Computed values

crystal	system	method	remark	result
bare Pd(111) slab	Al atom (in C2H6Al; bonded to 2 C, and to 3 Pd of the surface) of the adsorbed product of the step AlMe3 → AlMe2* + Me*, coverage 0.95 per nm²	r²SCAN+rVV10	the product may have lower forms	smallest bond length d(Al–C) 1.95 Å; distance from Al to its farthest bonded C neighbor 2.33 Å; shortest adsorbate–surface Al–Pd distance 2.38 Å; Al-Pd bond length to surface (max) 2.48 Å; vertical offset Δz from the highest non-H atom of the pre-adsorption surface 1.8 Å
clean TiN(100) slab	Al atom (in C2H6Al; bonded to 2 C, and to N and Ti of the surface) of the adsorbed product of the step AlMe3 → AlMe2* + Me*, coverage 0.86 per nm²	r²SCAN+rVV10	the program warned about the relaxation's electronic state; the product may have lower forms	smallest bond length d(Al–C) 1.99 Å; distance from Al to its farthest bonded C neighbor 2.00 Å; r(Al_ads–N_surf) 1.92 Å; r(Al_ads–Ti_surf) 2.69 Å; vertical offset Δz from the highest non-H atom of the pre-adsorption surface 1.9 Å